Computed values

formula & symmetry & case & method & remark & result & measured \\
\hline
W3MoSi8 & P4/mmm & - & HLE17 & - & DOS near E_F (about ±0.4 eV) 0.106 states/eV per atom & - \\
ordered In0.5Ga0.25Al0.25P & R3m, #160 & - & vdW-DF3-opt2 & - & volume 23.2 A^3/atom & - \\
NbVAl & Imma & - & r2SCAN & - & electron-phonon interaction constant lambda 0.689; electron MFP at room temperature 2.489 nm & - \\
MgLaGa2 & P4/mmm & - & SCAN & - & DOS near E_F (about ±0.2 eV) 0.438 states/eV per atom & - \\
LaZnPO & P4/nmm & - & HSE06 & - & computed min. direct gap 1.331 eV & band gap = 1.5 eV (approximate) \\
LaSc2RhZn2 & I4mm & - & PBEsol & - & B_0 81 GPa & - \\
Mg3Au2In & P4/mmm & - & HSE06 & doubtful: it includes the strain energy of another functional's geometry & E_form -0.44 eV per atom & - \\
TiO3 & Cmcm & - & MVS & - & computed min. direct gap 2.583 eV & - \\
BiLiCa & I4/mmm, #139 & - & HSE06 & - & second-order elastic constant C33 75.22 GPa; second-order elastic constant C44 11.04 GPa; ν (Hill average) 0.280; speed of sound (longitudinal, polycrystalline) 3.285 km/s; v_t (polycrystal) 1.816 km/s; Debye temperature derived from elastic moduli 198.8 K & - \\
scheelite-type scandium vanadate & - & biaxially strained by -0.75% in the (001) plane & r2SCAN & - & strain energy 1.318 meV per atom; avg. in-plane stress (+ = tension) -2.740 GPa & - \\
Ga3PO7 & R3m, #160 & - & PBEsol & - & lowest zone-center optical phonon frequency (negative if imaginary) 60.84 cm^-1; lattice thermal conductivity at room temperature, averaged over x, y and z 6.624 W/(m·K); phonon thermal conductivity along the c-axis at room temperature 6.500 W/(m·K) & - \\
InBiSe3 & R3m, #160 & under 3 GPa & LDA & without LO-TO splitting & highest optical phonon frequency at Γ 195 cm^-1 & - \\